Relaxed structures from a DFT study of gaseous Ti(tBu)(OMe)3; name: (tert-butyl)trimethoxotitanium

They can include metastable forms and fragments. An ion may have rearranged or come apart. Learned potentials proposed many of the starting structures.

The neutral form of Ti(tBu)(OMe)3 (7 C, 18 H, 3 O and 1 Ti atoms, singlet), relaxed in ωB97X-D3(BJ):
29
pbc="F F F"
Ti 0.557 0.359 -0.25
C -0.589 -2.077 0.906
C -1.076 -0.69 0.482
C -2.109 -0.787 -0.643
C -1.633 0.088 1.677
H -1.431 -2.694 1.278
H 0.156 -2.017 1.716
H -0.129 -2.622 0.064
H -3.02 -1.314 -0.298
H -1.715 -1.346 -1.509
H -2.42 0.21 -0.998
H -2.494 -0.444 2.127
H -1.986 1.09 1.38
H -0.875 0.217 2.468
C 1.096 -0.661 -3.077
O 1.088 -0.586 -1.677
H 0.701 0.267 -3.53
H 0.471 -1.506 -3.416
H 2.123 -0.82 -3.446
C -0.21 3.314 -0.226
O -0.101 1.98 -0.644
H -1.256 3.542 0.046
H 0.091 3.996 -1.04
H 0.43 3.512 0.652
C 2.907 -0.223 1.605
O 1.73 0.352 1.105
H 3.624 0.564 1.896
H 2.683 -0.832 2.498
H 3.387 -0.873 0.852

The cation of Ti(tBu)(OMe)3 (7 C, 18 H, 3 O and 1 Ti atoms, charge +1, doublet), relaxed in ωB97X-D3(BJ):
29
pbc="F F F"
Ti 0.46 0.296 -0.2
C -0.694 -2.216 0.78
C -1.366 -0.883 0.604
C -2.275 -0.7 -0.579
C -1.625 -0.054 1.83
H -1.471 -2.95 1.076
H 0.063 -2.206 1.577
H -0.25 -2.593 -0.154
H -3.265 -1.123 -0.315
H -1.92 -1.235 -1.472
H -2.447 0.361 -0.821
H -2.425 -0.552 2.413
H -1.981 0.958 1.589
H -0.749 0.005 2.495
C 1.118 -0.496 -3.111
O 0.873 -0.467 -1.714
H 0.773 0.44 -3.576
H 0.577 -1.347 -3.551
H 2.196 -0.622 -3.288
C -0.048 3.342 -0.175
O -0.092 1.941 -0.392
H -1.061 3.699 0.067
H 0.301 3.841 -1.092
H 0.633 3.576 0.657
C 2.994 -0.22 1.489
O 1.704 0.131 1.014
H 3.571 0.696 1.685
H 2.888 -0.787 2.426
H 3.518 -0.836 0.742

The anion of Ti(tBu)(OMe)3 (7 C, 18 H, 3 O and 1 Ti atoms, charge -1, doublet), relaxed in ωB97X-D3(BJ):
29
pbc="F F F"
Ti -0.747 -0.876 0.205
C -0.01 2.1 -0.002
C 0.16 0.828 -0.833
C -0.547 1.007 -2.18
C 1.648 0.573 -1.075
H -1.075 2.34 0.165
H 0.449 2.989 -0.499
H 0.463 2.012 0.993
H -0.138 1.868 -2.762
H -0.445 0.107 -2.812
H -1.629 1.19 -2.047
H 2.204 0.437 -0.13
H 2.134 1.419 -1.618
H 1.815 -0.334 -1.684
C 0.78 -3.021 -1.174
O -0.416 -2.353 -0.948
H 1.556 -2.785 -0.414
H 1.213 -2.773 -2.168
H 0.637 -4.124 -1.153
C -2.925 0.587 1.621
O -2.506 -0.289 0.63
H -2.128 0.81 2.363
H -3.785 0.171 2.19
H -3.259 1.56 1.2
C 1.329 -0.677 2.433
O 0.192 -1.21 1.853
H 1.336 -0.837 3.534
H 1.431 0.419 2.27
H 2.263 -1.14 2.041

The neutral form of Ti(tBu)(OMe)2 (6 C, 15 H, 2 O and 1 Ti atoms, doublet), relaxed in ωB97X-D3(BJ):
24
pbc="F F F"
Ti -0.072 -0.184 -0.87
C 0.8 -0.471 2.145
C 0.565 0.495 0.993
C 1.852 0.875 0.252
C -0.216 1.736 1.422
H 1.334 -1.377 1.814
H 1.392 -0.012 2.963
H -0.159 -0.796 2.581
H 1.7 1.009 -0.866
H 2.28 1.849 0.546
H 2.633 0.104 0.337
H -0.405 2.423 0.578
H -1.198 1.46 1.839
H 0.326 2.314 2.198
C -2.71 1.359 -1.793
O -1.512 0.719 -1.48
H -2.64 1.864 -2.772
H -3.543 0.636 -1.84
H -2.957 2.119 -1.029
C 0.508 -3.268 -1.412
O 0.403 -1.901 -1.156
H 1.474 -3.499 -1.894
H -0.301 -3.61 -2.083
H 0.445 -3.846 -0.473

The cation of Ti(tBu)(OMe)2 (6 C, 15 H, 2 O and 1 Ti atoms, charge +1, singlet), relaxed in ωB97X-D3(BJ):
24
pbc="F F F"
Ti 0.144 0.039 -0.923
C 0.726 -0.515 2.017
C 0.656 0.56 0.945
C 1.995 0.883 0.272
C -0.11 1.816 1.352
H 1.269 -1.407 1.673
H 1.237 -0.129 2.916
H -0.286 -0.821 2.322
H 1.894 1.195 -0.819
H 2.468 1.787 0.683
H 2.711 0.049 0.287
H -0.194 2.548 0.531
H -1.127 1.563 1.684
H 0.405 2.321 2.187
C -2.729 1.027 -1.723
O -1.399 0.732 -1.32
H -2.723 1.378 -2.765
H -3.347 0.121 -1.64
H -3.134 1.814 -1.07
C 0.301 -3.058 -1.335
O 0.424 -1.664 -1.082
H 1.173 -3.393 -1.915
H -0.621 -3.253 -1.902
H 0.267 -3.593 -0.375

The anion of Ti(tBu)(OMe)2 (6 C, 15 H, 2 O and 1 Ti atoms, charge -1, triplet), relaxed in ωB97X-D3(BJ):
24
pbc="F F F"
Ti 0.927 -0.556 0.04
C -1.879 0.019 -1.188
C -0.98 0.598 -0.093
C -0.696 2.066 -0.415
C -1.706 0.51 1.25
H -2.135 -1.039 -0.991
H -1.386 0.053 -2.177
H -2.846 0.575 -1.282
H -1.633 2.675 -0.488
H -0.162 2.175 -1.377
H -0.066 2.541 0.36
H -1.095 0.924 2.073
H -1.937 -0.536 1.523
H -2.674 1.07 1.245
C 2.561 -0.508 -2.764
O 1.735 -0.423 -1.673
H 3.57 -0.077 -2.568
H 2.149 0.039 -3.642
H 2.724 -1.559 -3.094
C 1.106 -1.717 3.073
O 1.115 -1.263 1.779
H 1.131 -2.828 3.13
H 1.981 -1.349 3.655
H 0.196 -1.389 3.624
